First-principles data

Crystal, Symmetry, Method, Result
Li₄Br₃Cl, "Pmn2₁, #31", r2SCAN, nearest-neighbour Li–Cl distance 2.37 Å; nearest-neighbour Li–Br distance 2.52 Å
Bi₂Ga₂Zr₅, "Cmce, #64", r2SCAN, Ga–Ga nearest-neighbor distance 2.68 Å; nearest-neighbour Zr–Ga distance 2.79 Å; nearest-neighbour Zr–Bi distance 3.02 Å
AuPt₄Mn₃, "Pmmm, #47", r2SCAN, nearest-neighbour Mn–Pt distance 2.70 Å; nearest-neighbour Pt–Au distance 2.75 Å
CsBaZnF6, Imma, r2SCAN, nearest-neighbour Zn–F distance 1.87 Å; nearest-neighbour Ba–F distance 2.50 Å; nearest-neighbour Cs–F distance 2.83 Å